First-principles data

With HSE06+D3(BJ), we obtain for NbMo3Se6Te2 (P3m1) (remark: doubtful: it includes the strain energy of another functional's geometry) a formation energy of -0.67 eV per atom.